Calculated properties

When In7NP6 (space group I-4m2) is calculated with r²SCAN+rVV10, the calculated electronic band gap is 0.59 eV.

When TaCoGe (space group P4/nmm) is calculated with MACE-MPA-0 (machine-learned potential) (remark: without LO-TO splitting), the maximum zone-center phonon frequency (no LO-TO splitting) is 286 cm-1.